compound & case & functional & remark & result \\
\hline
a free-standing (110) film of 12 cation layers cut from anatase (I41/amd) TiO2 & with 3 H2O taken up on each face per 25 Å² cell & r2SCAN+rVV10 & not checked against measurements; some molecules are loosely bound and turn easily; sensitive to the arrangement of H & distance between cation planes 7 and 8, counting from the side with the higher vacuum potential 1.323 Å; distance between cation planes 8 and 9, counting from the side with the higher vacuum potential 1.350 Å; distance between cation planes 9 and 10, counting from the side with the higher vacuum potential 1.312 Å; distance between cation planes 10 and 11, counting from the side with the higher vacuum potential 1.374 Å; distance between cation planes 11 and 12, counting from the side with the higher vacuum potential 1.276 Å \\
a free-standing (0001) film of 10 cation layers cut from wurtzite (P63mc) ZnO & 2×2 cell, with 2 × (OH⁻ added on the positive face and H⁺ added on the negative face) per 36 Å² cell & r2SCAN+rVV10 & not checked against measurements & separation of cation layers 7 and 8 (layer 1 at the face with positive polarization charge) 2.606 Å; separation of cation layers 8 and 9 (layer 1 at the face with positive polarization charge) 2.605 Å; separation of cation layers 9 and 10 (layer 1 at the face with positive polarization charge) 2.613 Å \\